Calculated properties

crystal	symmetry	case	theory	result
PtSrP2	P2/m	fixed SrPtAs2 cell	HSE	calculated bandgap energy 0.0 eV
RhIrCaO6	P312	-	MACE-MPA-0 (machine-learned potential)	cell volume per atom 13 Å3/atom